Calculated properties

Task: estimate the r2SCAN+D3(BJ) result for W2ZrS5Te (No. 156).
Answer: formation enthalpy -0.97 eV atom⁻¹